Within RPBE on rescaled PBEsol geometries, the solute Si on the (111) surface of Rh (Fm-3m) (unreconstructed, with the B step (close-packed, with a triangular microfacet), on the vicinal (332) surface with terraces 12.3 Å wide, one Si per 8.0 Å of step) (remark: the same calculation in r2SCAN+rVV10 missed its lab check) is found to have a terrace-to-step segregation energy (lowest-energy site on each, positive for enrichment at steps) of 0.35 eV, a change in step energy per unit length on moving Si from the terrace to the step of -43 meV/Å, a log₁₀ of the step/terrace Boltzmann population ratio per site at 25 °C (lowest-energy site of each, dilute limit) of 5.9, a log₁₀ of the step/terrace Boltzmann population ratio per site at 200 °C (lowest-energy site of each, dilute limit) of 3.7 and a log₁₀ of the step/terrace Boltzmann population ratio per site at 400 °C (lowest-energy site of each, dilute limit) of 2.6.